Calculated properties

ZrSi5C5Sn (#8) was studied in GGA-PBEsol, where its formation energy per atom equals 0.10 eV/atom.